{"compound": "LiLuOF2", "space_group": "Pca21", "method": "HSE06", "calculated band gap [eV]": 6.7}